First-principles data

compound & case & functional & remark & D_0 [eV] \\
\hline
the gas-phase dissociation Co(SiH3)(CO) → Co(SiH3) + CO & - & r2SCAN-D4//ωB97X-D3(BJ) & not checked against measurements & 1.72 \\
gas-phase dissociation PGMEA → CH3OCH2CH(O)CH3 + CH3CO & parent molecule: 1-methoxy-2-propyl acetate & B2GP-PLYP-D3(BJ)//ωB97X-D3(BJ) & not checked against measurements & 4.22 \\